Computed values

the reaction AlBr* → Al* + Br* on Al-terminated Al3Ta(110)
functional: rev-vdW-DF2
remark: this method missed its lab check; the surface itself rearranges; the saddle is mainly another motion than the bond's breaking
activation barrier from the adsorbed reactant: 0.14 eV

4H-SiC in P63mc, C on Si's site next to interstitial H, in its lowest form at each charge
functional: r²SCAN
remark: not checked against measurements
relaxation volume (charge -1, Fermi level at the valence band top): -1.1 Å³
relaxation volume (charge -1, Fermi level at the conduction band bottom): -1.5 Å³
slope of the formation energy with tensile biaxial strain in the (001) plane (charge -1, Fermi level at the valence band top): -27 meV/%
slope of the formation energy with tensile strain under uniaxial stress along [100] (charge -1, Fermi level at the valence band top, minimum over orientations): -68 meV/%
slope of the formation energy with tensile strain under uniaxial stress along [100] (charge -1, Fermi level at the valence band top, maximum over orientations): 104 meV/%

clean (110) surface of tungsten in comparison with amorphous SiO$_2$ bearing 4.1 OH per square nanometer, initial uptake of tetraisopropoxohafnium after the inhibitor acetylacetone (enol) (100 Pa; a full layer wherever it stays), precursor at 10 Pa
functional: transition-state theory on optB88-vdW//r2SCAN+rVV10 (no better than guessing on published processes)
remark: r2SCAN+rVV10 missed its lab check on sticking probabilities; first steps on ideal surfaces, not a film's selectivity; one patch of a glass that a learned potential made; the slab has a lower form; this approach missed its lab check on selectivity; uptake on W(110) may be too high
log10 of the uptake rate on W(110) over that on SiO2 (150 °C): -23.6
log10 of the uptake rate on W(110) over that on SiO2 (250 °C): -21.1
log10 of the uptake rate on W(110) over that on SiO2 (350 °C): -19.3

InGaZnO$_4$ (amorphous, quench rate = 270 K/ps), Ga atom (bonded to 5 O; 2.57 Å from the defect) at interstitial H (charge -1; as a hydroxyl; nearest metals Ga at 2.5 Å, Ga at 2.6 Å, Zn at 2.6 Å, In at 2.7 Å and Ga at 2.8 Å)
functional: r²SCAN
remark: such values missed their lab check; a learned potential made the glass; it may ionize in a larger cell; metals trap two of the electrons, and in HSE06 such forms are almost never as stable as charge +1; includes a lasting rearrangement of the glass
quadrupole coupling C_Q of ⁷¹Ga: 27.8 MHz
field-gradient asymmetry η: 0.18

Si$_{0.5}$Ge$_{0.5}$(100)-(2×1) with H-capped dimers (one H per dimer atom) and adsorbed MoF$_6$, coverage 0.82 per nm², intact
functional: rev-vdW-DF2//r2SCAN+rVV10
remark: not checked against measurements; the gap nearly closes, so it's sensitive to the cell and method; one random arrangement of the alloy; at best metastable, as a reacted form is lower in r2SCAN+rVV10
adsorption energy (negative if bound): -0.59 eV

the reactant complex of the gas-phase protolysis WH2Cp2 + CH3OH → WH(CH3O)Cp2 + H2, singlet
functional: ωB97X-D3(BJ)
W-H distance (bond that the reaction breaks): 1.71 Å
W-H Mayer bond order (bond that the reaction breaks): 0.88
H-O distance (bond that the reaction breaks): 0.98 Å
H-O Mayer bond order (bond that the reaction breaks): 0.93
W-O distance (bond that the reaction forms): 3.69 Å
W-O Mayer bond order (bond that the reaction forms): 0.00

an isolated pair of neutral Cr and Bi atoms, lowest electronic state found, relative to the separate atoms
functional: scalar-relativistic Hartree-Fock
remark: not checked against measurements
interaction energy (0.7 Å apart): 807.7 eV
interaction energy (0.8 Å apart): 488.7 eV
interaction energy (0.9 Å apart): 312.6 eV
interaction energy (1 Å apart): 207.8 eV

C vacancy with 4 N in place of 4 Si beside it near the interface of SiO2 on the polar faces of 4H-SiC, 3.8 Å into the 4H-SiC from interface 1, the Si face, (0001), of 4H-SiC against SiO2
functional: TASK
remark: one site in one model; shallow levels aren't counted; includes a wider rearrangement of the stack
stable charge with the Fermi level at the VBM of 4H-SiC: 3 e
stable charge with the Fermi level at the CBM of 4H-SiC: -1 e

reaction AlCl3(C2H4)(g) + e⁻ → AlCl2(C2H4)(g) + Cl⁻(g)
functional: ωB97M-V//ωB97X-D3(BJ)
remark: not checked against measurements
thermochemical threshold energy at 0 K: 0.88 eV

a-HfO$_2$ slab with 6.7 surface OH per nm², reaction O-H* + HfCp(NMe2)3 → O-Hf(C5H5)(NMe2)2* + HNMe2 (HfCp(NMe2)3 = (cyclopentadienyl)tris(dimethylamido)hafnium) at a full inhibitor layer of acetic acid (bound by AcOH + OH* → C2H3O2* + H2O; 6.7 per nm²), less one molecule per cell,, 1.19 nm² cell, gas at 10 Pa
functional: transition-state theory on rev-vdW-DF2//r2SCAN+rVV10
remark: not checked against measurements; a surface atom is drawn up, over an unknown barrier; from a constrained structure, not a true saddle; one patch of a glass that a learned potential made; the top may be a constrained point on the way into the layer; with estimated vibrations
Arrhenius activation energy of the reaction from the adsorbed state (250 °C): 2.50 eV
log10 of the rate constant of the reaction from the adsorbed state in s⁻¹ (250 °C): -16.0
log10 of the reaction probability per collision (250 °C): -29.5

Si(111), with one H on each top Si atom, then modified (added H: 6.9 per nm²), recoil ejection of SiH3 from the surface, kick along the outward normal to the group SiH3 as a whole, which has 1 Si-Si bond to the surface and whose Si lies 0.68 Å below the highest atom, 1.15 nm² cell at 0 K, one trajectory after a recoil of 3.853 eV
functional: r2SCAN molecular dynamics
greatest force pulling the SiH3 back: 2.04 eV/Å
rise of the SiH3 at the greatest force: 0.66 Å
angle of its flight from the normal (as the SiH3 comes clear): 12 degrees
kinetic energy of its lateral motion (as the SiH3 comes clear): 0.01 eV
kinetic energy of its rotation and vibration (as the SiH3 comes clear): 0.00 eV
kinetic energy of the slab (as the SiH3 comes clear): 0.31 eV

clean Ge(001)-2×1, reaction SiH3CH3(g) → SiH2CH3* + H* (dissociative adsorption) at the two atoms of one dimer (bare Ge and bare Ge), 2.56 nm² cell
functional: HSE06-D3(BJ)//r2SCAN+rVV10
remark: r2SCAN+rVV10 missed its lab check on barriers
activation barrier (from the adsorbed state): 0.72 eV
transition-state energy (relative to the separated reactants): 0.08 eV
reverse barrier: 1.77 eV
overall barrier (largest rise from any state to a later one): 0.72 eV

aq. reaction producing H$_2$O + Si(OH)$_3$(OSiH$_3$) from H$_2$O$_2$ + Si(OH)$_3$(SiH$_3$), undissociated molecules at 1 mol/L in pure water, no explicit solvent
functional: PBE0-D3(BJ)/SMD//B3LYP-D4
remark: checked against only a few measurements
Gibbs energy of reaction at 25 °C: -521.1 kJ/mol

CHCHCHCHC(a) → CHCHCHC(a) + CH(a), IrAl(110), Al/Ir termination
functional: harmonic transition-state theory on optB88-vdW//rev-vdW-DF2
remark: the same calculation in rev-vdW-DF2 missed its lab check on barriers
log10 of the forward rate constant in s⁻¹ (200 °C): 2.3
log10 of the forward rate constant in s⁻¹ (300 °C): 4.2
log10 of the forward rate constant in s⁻¹ (400 °C): 5.6
log10 of the backward rate constant in s⁻¹ (300 °C, per site at unit coverages): 5.4

amorphous Ga-Zn oxide (Ga:Zn = 1:2), interstitial H (charge 0; as a hydroxyl; nearest metals Ga at 2.4 Å, Zn at 2.5 Å, Ga at 2.6 Å, Zn at 2.7 Å and Zn at 2.8 Å)
functional: HSE06 on r2SCAN geometries
remark: not checked against measurements; a learned potential made the glass; this form is never the stable one in HSE06
standard deviation of the whole ESR pattern from In, Ga and H hyperfine splittings: 73.6 mT
standard deviation of the whole ESR pattern from In, Ga and H hyperfine splittings (without the nucleus that adds most): 0.8 mT
participation ratio of the spin (as a share of a cell of about 160 atoms): 0.041

electron ionization of gaseous FeF$_2$(CO)$_3$ with neutral loss of FeF$_2$(CO)$_2$ to leave CO⁺ and 2 free electrons
functional: r2SCAN-D4//ωB97X-D3(BJ)
remark: not checked against measurements
thermochemical threshold energy at 0 K: 14.05 eV

a Si dangling bond (backed by three O) near the interface of SiO2 on Si0.75Ge0.25(110) strained to Si, 4.3 Å into the amorphous SiO2 from interface 2, total charge +1, reaction: Si-H + H on an anion → bare Si + H2
functional: HISS
remark: one path at one site in one model; the same calculation in HSE06 missed its lab check
energy of the initial state relative to the neutral dangling bond alone, H2 in the gas and a hole at the valence edge of Si0.75Ge0.25: -1.28 eV
energy of the transition state relative to the neutral dangling bond alone, H2 in the gas and a hole at the valence edge of Si0.75Ge0.25: -0.22 eV
energy of the final state relative to the neutral dangling bond alone, H2 in the gas and a hole at the valence edge of Si0.75Ge0.25: -0.49 eV

the second intermediate in the aqueous cleavage of the Ga-Sb bond of Ga(OH)2(H2O)-SbH2 (a cluster model of GaSb) by HCl, 3 further explicit waters, etchant at 1 mol/L, its parts already together, a path on which the metal first binds the new group; at this point: with the bond whole and a new group other than water on the metal
functional: ωB97M-V/SMD//B3LYP-D4
Ga-Sb Wiberg bond order (bond to the leaving group): 0.73
intrinsic atomic orbital charge on the central Ga: 0.98 e
intrinsic atomic orbital charge on the leaving Sb: 0.70 e
Ga-Cl Wiberg bond order (new bond): 0.84

Cu3Au-type Cu$_3$Pd, r2SCAN structure
functional: r2SCAN + SOC
ballistic conductance per area (across the (001) plane): 0.863 ×10¹⁵ S/m²
ballistic conductance per area (across the (110) plane): 0.933 ×10¹⁵ S/m²
ballistic conductance per area (across the (111) plane): 0.911 ×10¹⁵ S/m²

Ba-substituted perovskite SrTiO$_3$ (7 Ba on Sr sites per 8 formula units), one quasi-random cell, stress-free
functional: LDA
remark: not checked against measurements
energy relative to 0.125 perovskite SrTiO3 + 0.875 perovskite BaTiO3: 9.2 meV per formula unit

the gas-phase dissociation SiH(NEt2)2 → SiH(NEt2) + NEt2
functional: B2GP-PLYP-D3(BJ)//ωB97X-D3(BJ)
remark: not checked against measurements
bond dissociation energy at 0 K: 2.21 eV

polar orthorhombic (Pca21) HfO2 with Sn on 6.25% of the cation sites, stress-free, one quasi-random Hf30Sn2O64 cell, uniform polarization reversal through the tetragonal structure
functional: r2SCAN+rVV10
mean travel of the anions relative to the cations: 0.563 Å
effective charge of an anion over its travel: -1.94 e

amorphous In-Zn-O with In:Zn = 1:1, O atom (bonded to 4 In; 3.32 Å from the defect) at interstitial H (charge +1; as a hydroxyl; nearest metals Zn at 2.4 Å, In at 2.5 Å, Zn at 2.6 Å, In at 2.7 Å and Zn at 2.7 Å)
functional: r²SCAN
remark: such values missed their lab check; a learned potential made the glass; includes a lasting rearrangement of the glass
quadrupole coupling C_Q of ¹⁷O: -1.62 MHz
field-gradient asymmetry η: 0.69

gallium- and lanthanum-codoped wurtzite AlN, with 12.5% and 12.5% of cation sites occupied, respectively, stress-free, one quasi-random Al36Ga6La6N48 cell, single domain
functional: r²SCAN
remark: not checked against measurements
piezoelectric constant e33: 1.41 C/m²
piezoelectric constant e31: -0.50 C/m²
piezoelectric constant e15: -0.52 C/m²
piezoelectric constant e31,f of a clamped film: -0.98 C/m²